Calculated properties

Task: estimate the r2SCAN+rVV10 with HSE06 band edges result for R-3 MgTiO3(10-14) on Pm-3m SrZrO3(110).
Answer: band offset VBM(MgTiO3) − VBM(SrZrO3) -0.45 eV and band offset CBM(MgTiO3) − CBM(SrZrO3) -0.03 eV

Q: What does r2SCAN+rVV10 with HSE06 band edges give for C2/c SrGa4O7(110) on R-3m Ba2NF(10-14)?
A: The band offset VBM(SrGa4O7) − VBM(Ba2NF) is -3.27 eV and the band offset CBM(SrGa4O7) − CBM(Ba2NF) is -0.74 eV.

Q: What does r2SCAN+rVV10 with HSE06 band edges give for cubic SrN2O6(100) on top of cubic CdO(100)?
A: The band offset VBM(SrN2O6) − VBM(CdO) is -3.74 eV and the band offset CBM(SrN2O6) − CBM(CdO) is 1.16 eV.

Task: estimate the r2SCAN+rVV10 result for tetragonal CuAlSe2(110) on top of tetragonal Ga2AsP(112) [zincblende (110)], coincidence cell 2 (remark: not checked against measurements).
Answer: band offset VBM(CuAlSe2) − VBM(Ga2AsP) 0.00 eV and band offset CBM(CuAlSe2) − CBM(Ga2AsP) 0.13 eV

Task: estimate the r2SCAN+rVV10 with HSE06 band edges result for P4mm BaTiO3(110) on Pnma Sb2S3(100).
Answer: band offset VBM(BaTiO3) − VBM(Sb2S3) -1.39 eV and band offset CBM(BaTiO3) − CBM(Sb2S3) 0.11 eV

Q: What does r2SCAN+rVV10 with HSE06 band edges give for orthorhombic Al2TiO5(010) on top of tetragonal AlInP2(100) [zincblende (110)]?
A: The band offset VBM(Al2TiO5) − VBM(AlInP2) is -2.67 eV and the band offset CBM(Al2TiO5) − CBM(AlInP2) is -0.14 eV.

Task: estimate the r2SCAN+rVV10 with HSE06 band edges result for cubic ZnSe(110) on top of orthorhombic BaB2Se6(001).
Answer: band offset VBM(ZnSe) − VBM(BaB2Se6) -0.13 eV and band offset CBM(ZnSe) − CBM(BaB2Se6) -0.38 eV

Task: estimate the r2SCAN+rVV10 with HSE06 band edges result for trigonal BaMg2P2(0001) on top of tetragonal Cu2HgGeS4(110).
Answer: band offset VBM(BaMg2P2) − VBM(Cu2HgGeS4) -0.03 eV and band offset CBM(BaMg2P2) − CBM(Cu2HgGeS4) 0.64 eV

Task: estimate the r2SCAN+rVV10 with HSE06 band edges result for tetragonal InGaP2(001) [zincblende (100)] on top of tetragonal Ba4As2O(001).
Answer: band offset VBM(InGaP2) − VBM(Ba4As2O) -0.51 eV and band offset CBM(InGaP2) − CBM(Ba4As2O) 0.14 eV

Q: What does r2SCAN+rVV10 with HSE06 band edges give for rhombohedral AlF3(01-12) on top of orthorhombic SrCaSn(100)?
A: The band offset VBM(AlF3) − VBM(SrCaSn) is -9.59 eV and the band offset CBM(AlF3) − CBM(SrCaSn) is 0.53 eV.

Q: What does r2SCAN+rVV10 with HSE06 band edges give for SiO2(100) (P41212) on top of tetragonal Sr2ZnN2(110)?
A: The band offset VBM(SiO2) − VBM(Sr2ZnN2) is -3.37 eV and the band offset CBM(SiO2) − CBM(Sr2ZnN2) is 2.57 eV.

Q: What does r2SCAN+rVV10 with HSE06 band edges give for monoclinic Nb2O5(001) on top of cubic ScF3(110)?
A: The band offset VBM(Nb2O5) − VBM(ScF3) is 2.19 eV and the band offset CBM(Nb2O5) − CBM(ScF3) is -2.50 eV.

Task: estimate the r2SCAN+rVV10 with HSE06 band edges result for tetragonal Ba2PbO4(001) on top of rhombohedral GeSb2Te4(0001).
Answer: band offset VBM(Ba2PbO4) − VBM(GeSb2Te4) -1.66 eV

Q: What does r2SCAN+rVV10 with dielectric-dependent hybrid r2SCAN band edges give for F-43m AlP(110) on I-42d ZnGeAs2(110) (remark: not checked against measurements)?
A: The band offset VBM(AlP) − VBM(ZnGeAs2) is -1.41 eV and the band offset CBM(AlP) − CBM(ZnGeAs2) is 0.16 eV.

Q: What does r2SCAN+rVV10 with HSE06 band edges give for P42/mnm GeO2(100) on P4mm BaTiO3(100)?
A: The band offset VBM(GeO2) − VBM(BaTiO3) is -0.82 eV and the band offset CBM(GeO2) − CBM(BaTiO3) is -0.35 eV.

Task: estimate the r2SCAN+rVV10 with HSE06 band edges result for I4/mmm Ba4As2O(001) on Fm-3m MgSe(100).
Answer: band offset VBM(Ba4As2O) − VBM(MgSe) 1.05 eV and band offset CBM(Ba4As2O) − CBM(MgSe) -0.36 eV

Q: What does r2SCAN+rVV10 with HSE06 band edges give for orthorhombic Bi2SiO5(100) on top of tetragonal In2S3(001)?
A: The band offset VBM(Bi2SiO5) − VBM(In2S3) is -0.90 eV.

Task: estimate the r2SCAN+rVV10 result for I-42d ZnSiAs2(110) on I-42d MgSiAs2(110) (remark: this method missed its lab check).
Answer: band offset VBM(ZnSiAs2) − VBM(MgSiAs2) 0.41 eV and band offset CBM(ZnSiAs2) − CBM(MgSiAs2) 0.29 eV

Task: estimate the r2SCAN+rVV10 with HSE06 band edges result for F-43m ZnS(110) on Pmc21 AlGaN2(100) [wurtzite (11-20)].
Answer: band offset VBM(ZnS) − VBM(AlGaN2) 0.58 eV and band offset CBM(ZnS) − CBM(AlGaN2) -0.41 eV

Q: What does r2SCAN+rVV10 with HSE06 band edges give for monoclinic Cu2GeSe3(010) on top of cubic GaP(110)?
A: The band offset VBM(Cu2GeSe3) − VBM(GaP) is 0.73 eV and the band offset CBM(Cu2GeSe3) − CBM(GaP) is -1.00 eV.

Task: estimate the r2SCAN+rVV10 with dielectric-dependent hybrid r2SCAN band edges result for tetragonal CuInS2(110) on top of cubic CuBr(110) (remark: not checked against measurements).
Answer: band offset VBM(CuInS2) − VBM(CuBr) 0.34 eV and band offset CBM(CuInS2) − CBM(CuBr) -1.18 eV

Q: What does r2SCAN+rVV10 with HSE06 band edges give for cubic ZnSe(110) on top of cubic CeO2(110)?
A: The band offset VBM(ZnSe) − VBM(CeO2) is 2.26 eV and the band offset CBM(ZnSe) − CBM(CeO2) is 1.13 eV.

Q: What does r2SCAN+rVV10 with HSE06 band edges give for tetragonal SnO(001) on top of tetragonal ZnGeP2(100)?
A: The band offset VBM(SnO) − VBM(ZnGeP2) is 0.11 eV and the band offset CBM(SnO) − CBM(ZnGeP2) is -1.52 eV.

Q: What does r2SCAN+rVV10 with HSE06 band edges give for Pm-3m RbGeI3(110) on Immm RbO(001)?
A: The band offset VBM(RbGeI3) − VBM(RbO) is 0.32 eV and the band offset CBM(RbGeI3) − CBM(RbO) is -2.82 eV.

Q: What does r2SCAN+rVV10 with HSE06 band edges give for rhombohedral CaMgC2O6(21-34) on top of tetragonal GeO2(110)?
A: The band offset VBM(CaMgC2O6) − VBM(GeO2) is -0.40 eV and the band offset CBM(CaMgC2O6) − CBM(GeO2) is 3.05 eV.

Task: estimate the r2SCAN+rVV10 with HSE06 band edges result for I-42d AgGaTe2(101) on I4/m CsAgO(110).
Answer: band offset VBM(AgGaTe2) − VBM(CsAgO) 0.79 eV and band offset CBM(AgGaTe2) − CBM(CsAgO) -0.88 eV

Task: estimate the r2SCAN+rVV10 with HSE06 band edges result for orthorhombic GdGaO3(001) on top of cubic PoO2(110) (remark: 4f levels left out).
Answer: band offset VBM(GdGaO3) − VBM(PoO2) -0.40 eV

Q: What does r2SCAN+rVV10 with HSE06 band edges give for P-3m1 HfS2(0001) on Fdd2 Ba3P4(010)?
A: The band offset VBM(HfS2) − VBM(Ba3P4) is -1.28 eV and the band offset CBM(HfS2) − CBM(Ba3P4) is -0.50 eV.

Q: What does r2SCAN+rVV10 with dielectric-dependent hybrid r2SCAN band edges give for F-43m SiC(111)B on F-43m BP(111)A, fit 3 (remark: not checked against measurements)?
A: The band offset VBM(SiC) − VBM(BP) is -1.97 eV and the band offset CBM(SiC) − CBM(BP) is -1.37 eV.

Task: estimate the r2SCAN+rVV10 with HSE06 band edges result for Pnma LaLuO3(001) on R-3m NaHF2(01-12).
Answer: band offset VBM(LaLuO3) − VBM(NaHF2) 4.85 eV and band offset CBM(LaLuO3) − CBM(NaHF2) 1.99 eV

Task: estimate the r2SCAN+rVV10 with HSE06 band edges result for tetragonal CdZnTe2(112) [zincblende (110)] on top of trigonal ZrS2(0001).
Answer: band offset VBM(CdZnTe2) − VBM(ZrS2) 1.34 eV and band offset CBM(CdZnTe2) − CBM(ZrS2) 1.20 eV

Q: What does r2SCAN+rVV10 with HSE06 band edges give for hexagonal CdS(10-10) on top of trigonal CaZn2P2(0001)?
A: The band offset VBM(CdS) − VBM(CaZn2P2) is -1.16 eV and the band offset CBM(CdS) − CBM(CaZn2P2) is -0.46 eV.